Simulation summary

According to GGA-PBEsol, the (110) surface of CuNb2Ti (space group P4mm) (6.9 Å thin film) has a density of states within about 0.2 eV of the Fermi level of 1.080 states/eV per atom.
At the PET-OMat-S (machine-learned potential) level, neutral Ti on the Ru site (Ti(Ru)) (next to 8 Ti) in Al2IrRu3Ti2 (space group P4/mmm) (supercell size: 32 atoms, reference: pure elements) shows a formation energy of 1.8 eV.
At the LDA level, InCuAuPt (space group I-4m2) shows a density of states within about 0.4 eV of the Fermi level of 0.312 states/eV per atom.
According to rev-vdW-DF2, ordered GaTe0.5S0.5 (space group Cm) has a shear modulus (Hill average) of 16.65 GPa, a Young's modulus (Hill average) of 41.81 GPa and a Poisson's ratio (Hill average) of 0.255.
At the GGA-PBEsol level, the (100) surface of In2Pd3As (space group Cmc2_1) (11.6 Å thin film) (remark: doubtful: the cells may differ in a second way, such as a distortion that only some of them made, so their differences needn't come from the stated change) shows a surface energy of 1.2 J/m2.
At the r²SCAN+rVV10 level, Bi substituting for Sn in BaGaSnH (space group P3m1) (1 in 9) shows a calculated widest gap near the Fermi level of 0.323 eV and a calculated gap between filled and empty levels of 0.000 eV.
At the SevenNet-0 (machine-learned potential) level, S substituting for Cl in La3Ga4Cl (space group I4/mcm) (1 in 4) shows a substitution energy of -0.5 eV.
At the r²SCAN level, a substitutional Lu impurity at the Ti site (Lu(Ti)) in C54 TiSi2 (space group Fddd) (1 of 12 replaced) shows a lattice constant a of 4.813 Å, a lattice constant b of 8.280 Å, a lattice constant c of 8.596 Å, a mean distance from the doped site to its 10 nearest neighbours of 2.763 Å and a change in volume per atom of 2.255 %.